Calculated properties

| compound | symmetry | system | method | remark | result |
|---|---|---|---|---|---|
| Ge3N4 | I41/amd | Co substituting for Ge (4-fold site), 1 in 12 | HSE06 hybrid DFT | doubtful: the moment doesn't fit the electron count, so bands are partly filled on this k-mesh | calculated largest energy gap near the Fermi level 1.498 eV; calculated energy of the lowest unoccupied state relative to the highest occupied state 0.000 eV; net μ_spin per cell 1.75 μB; maximum site-projected spin moment 2.118 μB |
| ScBr2I | C2/m | Zr substituting for Sc, 1 in 8 | vdW-DF-C09 | - | net μ_spin per cell 1 μB; maximum site-projected spin moment 0.544 μB |
| Ti-Nb-Al compound Ti₂NbAl₃ | #164 | (112̄0) surface, 9.0 Å film | DFT (PBEsol) | - | work function Φ 4.41 eV |
| Rb₄Li₄SeSTe₂ | #107 | - | r2SCAN meta-GGA | - | incompressibility 22 GPa |